Computed values

| crystal | system | method | remark | result |
|---|---|---|---|---|
| 4H-SiC(0001), with one OH on each top Si atom | reaction O-H* + Hf(NMe2)4 → O-Hf(NMe2)3* + HNMe2 (first ligand exchange), periodic surface cell, 0.98 nm² | HSE06-D3(BJ)//r²SCAN+rVV10 | r2SCAN+rVV10 missed its lab check on barriers; a barrierless path may exist; a lower path may exist; on the hexagonally stacked one of this polytype's two terraces; other bonds change too | reverse reaction barrier relative to the adsorbed product state 1.21 eV |
| α-cristobalite SiO2(101) with 2.4 OSiMe3 and 2.4 OH per nm² | band of the Si-O stretch of OH bonded to Si (mixed with the motion of the slab's own bonds; 4 modes per cell), 1.6 nm² cell | rev-vdW-DF2 | one of several forms of this termination | mean length of the bonds involved in the stretch 1.636 Å |
| polar orthorhombic (Pca21) ZrO2 with Mg on 3.12% of the cation sites and compensating vacancies on 1.56% of the O sites | stress-free, one quasi-random Zr31MgO63 cell, lowest unconstrained path found for polarization reversal in 32 formula units | PBEsol | not checked against measurements | polarization switching barrier 27.7 meV per formula unit |
| bare (110) face of molybdenum | reaction [C4H9S]* + MoOF4 → F* + [C4H9S]MoOF3* at a full inhibitor layer of butanethiol (bound by BuSH → C4H9S* + ½ H2; 5.9 per nm²), less one molecule per cell,, lateral cell area 1.54 nm², under 10 Pa of gas | transition-state theory on rev-vdW-DF2//r²SCAN+rVV10 | not checked against measurements; a structure isn't fully relaxed; from a constrained structure, not a true saddle; its electronic state is in doubt; the adsorbed precursor is ionized, so this holds only at about one per cell; the top may be a constrained point on the way into the layer; with estimated vibrations | log10 of the net rate per site in s⁻¹ at 250 °C, ignoring competing reactions 4.2; log10 of the net rate per site in s⁻¹ at 400 °C, ignoring competing reactions 4.2; log10 of the net rate per site in s⁻¹ at 550 °C, ignoring competing reactions 3.8 |